MACE-MPA-0 (machine-learned potential) run on Be₄SeO₇ (space group R3) (remark: doubtful: the cell and its end members may not have kept one structure) finished: ΔH_mix relative to BeO₂ (Pa3̄) and BeSe₂ (Pa3̄) = -10.71 meV/atom